r2SCAN+rVV10 run on (010)-oriented freestanding β-Ga2O3 (C2/m) film 7 cation layers thick, indexed with a = 12.2 Å, b = 3.0 Å, c = 5.8 Å, no adsorbates (remark: not checked against measurements; it may have no barrier to the lower form; only metastable) finished: average bond length in cation layer 1 from the surface with the higher vacuum level = 1.851 Å, average bond length in cation layer 2 from the surface with the higher vacuum level = 1.901 Å, average bond length in cation layer 3 from the surface with the higher vacuum level = 1.928 Å, average bond length in cation layer 4 from the surface with the higher vacuum level = 1.931 Å, average bond length in cation layer 5 from the surface with the higher vacuum level = 1.930 Å, average bond length in cation layer 6 from the surface with the higher vacuum level = 1.936 Å
DFT (PBEsol) run on TiSi2 in Fddd, randomly placed interstitial C atoms, 2.9 per 100 lattice sites finished: shortest C–C distance = 3.18 Å, minimum interatomic distance r_min for C-Ti pairs = 2.36 Å, minimum interatomic distance r_min for C-Si pairs = 1.87 Å, shortest Ti–Ti distance = 3.03 Å, minimum interatomic distance r_min for Ti-Si pairs = 2.41 Å, shortest Si–Si distance = 2.38 Å
r2SCAN+rVV10 run on bare Cu(111), reaction HfCp(NMe2)3 → Hf(C5H5)(NMe2)2* + NMe2* (HfCp(NMe2)3 = (cyclopentadienyl)tris(dimethylamido)hafnium) at a full inhibitor layer of acetylacetone (enol) (bound by Hacac → C5H7O2* + ½ H2; 2.7 per nm²), less one molecule per cell,, 1.48 nm² cell (remark: not checked against measurements; the inhibitors move aside, over an unknown barrier) finished: ΔE_r for forming the adsorbed products from the non-interacting reactants = -0.19 eV
detailed balance with unit sticking on RPBE//rev-vdW-DF2 run on SiF2(ads) on W(110) (remark: the same calculation in rev-vdW-DF2 missed its lab check on binding energies) finished: common logarithm of the desorption rate coefficient k_des in s⁻¹ at 200 °C = -3.6, common logarithm of the desorption rate coefficient k_des in s⁻¹ at 300 °C = -0.1, common logarithm of the desorption rate coefficient k_des in s⁻¹ at 400 °C = 2.3
r2SCAN+rVV10 run on freestanding (110)-oriented film of TiO2 in the α-PbO2 structure (Pbcn, 6 cation layers thick), indexed with a = 4.5 Å, b = 5.5 Å, c = 4.9 Å, no adsorbates (remark: not checked against measurements; these methods wrongly put other TiO2 phases below rutile) finished: E − E_bulk(rutile, P42/mnm) = 228.3 meV per cation, bulk energy of the corresponding polymorph with respect to rutile (P42/mnm) = -26.6 meV per cation
r2SCAN meta-GGA run on amorphous In-Ga-Zn-O (In:Ga:Zn = 2:1:2), Zn atom (bonded to 4 O; 2.47 Å from the defect) at interstitial H (charge -1; as H on metal; nearest metals Zn at 1.6 Å, In at 2.1 Å, Zn at 2.5 Å, Ga at 2.5 Å and Zn at 3.2 Å) (remark: such values missed their lab check; a learned potential made the glass; usually not the lowest form at this charge; includes a lasting rearrangement of the glass) finished: ⁶⁷Zn NMR quadrupolar coupling parameter C_Q = -13.4 MHz, asymmetry parameter η of the electric field gradient tensor = 0.37
r2SCAN+rVV10 on rescaled rev-vdW-DF2 geometries run on Ti substituting for one Cu atom at a depth of 1.0 Å in Al-terminated θ-CuAl2(001) (remark: the same calculation in rev-vdW-DF2 missed its lab check on pure metals) finished: substitution energy E_sub (Ti on the Cu site, elemental solid reference states) = 0.71 eV, segregation energy relative to the equivalent site 3.5 Å below the surface (negative if this site is favored) = -0.82 eV
B2GP-PLYP-D3(BJ)//ωB97X-D3(BJ) run on the gas-phase dissociation MgI(OH) → MgI + OH (remark: not checked against measurements) finished: bond dissociation energy (BDE) at 0 K = 4.54 eV
rev-vdW-DF2 on r2SCAN+rVV10 geometries run on densified glassy SiO2, reaction Si-O + HF → Si-F + H-O of one molecule with one Si-O bond, at a typical Si–O–Si linkage of 139°, breaking bond 1.62 Å, target Si bonded to 4 O, leaving O to 2 Si (remark: not checked against measurements; the glass is a bond-switching model) finished: ΔE(free molecule + empty glass → pre-reaction complex) = 0.07 eV
r2SCAN+rVV10 run on OH-terminated bixbyite In2O3(111) with a bridging OH density of 3.4 nm⁻², Si atom (in C3H9Si; bonded to 3 C, and to O of the surface) of the adsorbed product of the step O-H* + SiMe3(NMe2) → O-SiMe3* + HNMe2, θ = 0.56 nm⁻² (remark: the product may have lower forms) finished: shortest Si–C bond = 1.87 Å, largest bond length d(Si–C) = 1.88 Å, distance from adsorbate Si to the bonded surface O atom = 1.64 Å, perpendicular height above the outermost heavy atom of the adsorbate-free substrate = 1.5 Å
rev-vdW-DF2 run on reaction CH* → C* + H* on Mo/Si-terminated tetragonal MoSi2(110) (remark: this method missed its lab check) finished: activation energy from the adsorbed reactant = 1.65 eV
ωB97M-V//ωB97X-D3(BJ) run on gas-phase dissociative electron attachment e⁻ + HfCp(OH)2 → Hf(OH)2⁻ + Cp (remark: not checked against measurements) finished: thermochemical threshold at 0 K = 4.04 eV
r2SCAN meta-GGA run on NiAl in #221, O bound to the Al vacancy, 4 Al and 1 Ni neighbouring O, after migration of one Ni from its own sublattice to that of Al (remark: not checked against measurements; the lone vacancy reconstructs, with one Ni atom moved from its own site to a site of Al) finished: interstitial O–vacancy binding energy without zero-point correction (positive = attractive) = 1.55 eV, E_bind(O_i–vacancy) incl. ZPE (attraction positive) = 1.57 eV
HSE06 hybrid DFT run on fluorine incorporated in place of oxygen in a low-density amorphous InGaZnO4 network (mass density 5.53 g/cm³), Fermi level at E_c, μ referenced to ½E[F2] and ½E[O2] (remark: a learned potential made the glass; not checked against measurements) finished: site-to-site variation (standard deviation) of ΔH_f for the defect with charge +1 = 0.40 eV
a collision-limit estimate on PBE0-D3(BJ) run on gas-phase reaction SiCl2(NH2Me) → SiCl2 + MeNH2 (remark: not checked against measurements) finished: log10 of an upper bound on the high-pressure rate constant in s⁻¹ at 200 °C = 5.3, log10 of an upper bound on the high-pressure rate constant in s⁻¹ at 300 °C = 7.5, log10 of an upper bound on the high-pressure rate constant in s⁻¹ at 400 °C = 9.0
HSE06 hybrid DFT run on H interstitial in a Ti3AlC(001)/monoclinic HfO2(001)/Ti3AlC(001) stack, at a distance of 5.4 Å from the surface atomic plane of the electrode at interface 1, within monoclinic HfO2, areal concentration 7.5×10¹³ cm⁻² (remark: one site in one model; run without spin; only one void was searched; not checked against measurements) finished: defect formation energy at the electrode Fermi level, referenced to H2 molecules = -0.08 eV